DFT results

| Crystal | Symmetry | System | Functional | Volume per atom [Å^3/atom] |
|---|---|---|---|---|
| Ag1 Co1 W2 | Pmm2 | at 4 GPa | BEEF-vdW | 14.8 |